* BaScSe2F [P4/mmm, tetragonal], in the BaScS2F lattice: mTASK calculated band gap 1.82 eV
* Y2Zn6In [P-3m1, trigonal]: r²SCAN+SOC (remark: doubtful: it includes the strain energy of another functional's geometry) formation energy -0.36 eV per atom
* La2PbSnO6 [R-3, rhombohedral]: GGA-PBEsol hole mass (harmonic mean over directions) 1.726 m_e, shear modulus (Hill average) 41.13 GPa, Young's modulus (Hill average) 107.6 GPa, elastic constant C11 199.2 GPa, elastic constant C12 104.3 GPa
* Ga3PSb2 [P3m1, trigonal], [0001], [11-20] shear strain component = +1.5%: HSE density of states within about 0.2 eV of the Fermi level 0.018 states/eV per atom, energy relative to the unstrained cell 0.639 meV/atom, shear stress 0.525 GPa